DFT results

Calculations on Ce₃NiSi₃ (space group Imm2) with r2SCAN meta-GGA yield an E_form of -0.75 eV atom⁻¹.
Calculations on FeTaMoO₆ (space group P4₂nm) with r2SCAN+U yield a Pugh's ductility index (B/G) of 2.41, a longitudinal elastic wave velocity (vl) of 6.75 km/s, a shear-wave speed cs of 3.49 km/s, a Debye-averaged speed of sound of 3.90 km/s, a Debye temperature TD of 516 K and a lower limit of lattice thermal conductivity of 1.5 W m-1 K-1.
With r2SCAN+rVV10 shifted to the HSE06 gap, we obtain for NaNdSe₂ (space group R3̄m) a static refractive index n(0) of 2.39, an electronic contribution to the dielectric constant of 5.71, a refractive index at a wavelength of 589 nm of 2.56, a zero-frequency electronic birefringence Δn(0) of 0.134, a birefringence value (Δn) at λ = 589 nm of 0.180 and an E_onset (direct absorption, α = 1/μm) of 3.32 eV.
With r2SCAN meta-GGA, we obtain for Hf₂ZrNiPd₃As₄ (space group Pm) an elastic stiffness C46 of 3.0 GPa.
Calculations on GaNbS₂ (space group P6̄m2) with r2SCAN meta-GGA yield a nearest-neighbour bond length d(Nb–S) of 2.49 Å and a nearest-neighbour bond length d(Ga–S) of 2.96 Å.
With r2SCAN+SOC, we obtain for C₈H₄N₂O₂ (space group P2₁/c) a SOC-corrected r2SCAN band gap of 3.26 eV.
Calculations on Fr2AgBr4 (space group I4/mmm) with r2SCAN+rVV10 yield a ρ × λ (worst axis) of 874 ×10⁻¹⁶ Ω m².
With HSE06 hybrid DFT, we obtain for K₂CaZrSe₄ (space group P2/m) a computed energy gap of 1.52 eV.